Computed values

non-crystalline SiCN hydrogenated to 39 at.% H (cell formula Si$_{36}$N$_{22}$C$_{28}$H$_{54}$), reaction Si-CH3 + HF → Si-F + CH4 of one molecule with one Si-CH3 bond, product formed by breaking one 1.87 Å Si-C bond singled out for a low TS, attacked Si center bearing 2 N and 2 C, outgoing C attached to 3 H and 1 Si with its other bonds 110°, 111° and 113° from the one that breaks by r2SCAN+rVV10 (remark: the glass is a bond-switching model) => Bader charge on the attacked Si atom 3.06 e, Bader charge q of the F from the incoming molecule -0.87 e